According to rev-vdW-DF2, C6H6 adsorbed on Rh(111) precovered with 7.9 CO per nm² (1.01 nm² cell) (remark: this method missed its lab check on clean surfaces; an adsorbed state may be short-lived) has a change in adsorption energy from the clean surface (positive if weaker) of 0.59 eV.
At the RPBE//rev-vdW-DF2 level, Co(Me-amd)2 adsorbed on Co/Si-terminated CoSi(100) precovered with 6.4 Cl per nm² (1.56 nm² cell, Me-amd: N,N'-dimethylacetamidinate) (remark: the same calculation in rev-vdW-DF2 missed its lab check on clean surfaces; it binds differently on the clean surface) shows a change in adsorption energy from the clean surface (positive if weaker) of 4.12 eV.
At the rev-vdW-DF2 level, MoCp adsorbed on Mo(110) precovered with 10.7 O per nm² (1.12 nm² of surface per periodic cell) (remark: this method missed its lab check on clean surfaces; the layer has a lower arrangement that the search missed; it binds differently on the clean surface) shows a change in adsorption energy from the clean surface (positive if weaker) of 0.17 eV.
At the RPBE//rev-vdW-DF2 level, MoO2Cl2 on Si-terminated tetragonal MoSi2(112) in the presence of preadsorbed chlorine (4.8 × 10¹⁴ atoms/cm²) (1.24 nm² of surface per periodic cell) (remark: the same calculation in rev-vdW-DF2 missed its lab check on clean surfaces; the surface itself rearranges; the layer rearranges into a higher form than its reference, and a lower one may exist; an adsorbed state may be short-lived) shows a change in adsorption energy from the clean surface (positive if weaker) of 2.61 eV.